Simulation summary

Q: What does r2SCAN molecular dynamics give for a knocked-on silicon atom in silicon carbide (SiC) (space group No. 186) (4H structure, 0 K, supercell of 192 atoms, struck atom 4-fold coordinated by C on one of the symmetry-distinct sites, initial velocity ≈3° from [0001] and 3° from the line to a bonded atom, aimed 0.1 Å wide of the C atom 1.9 Å down the path) (remark: not checked against measurements)?
A: The TDE for any surviving defect is 59.0 eV and the Ed (Frenkel defect, not necessarily of the primary knock-on atom) is 64.5 eV.

Q: What does r2SCAN molecular dynamics give for a knocked-on gallium atom in ordered In0.5Ga0.5As (ZB with CuAu ordering, 4 As nearest neighbours, 144-atom cell, 0 K, PKA direction [-0.75 1 0.93], 65° off the nearest-neighbour bond, straight-line miss distance 2.0 Å at the In atom 3.6 Å ahead) (remark: not checked against measurements)?
A: The TDE for any surviving defect is 7.93 eV and the Ed (Frenkel defect, not necessarily of the primary knock-on atom) is 7.93 eV.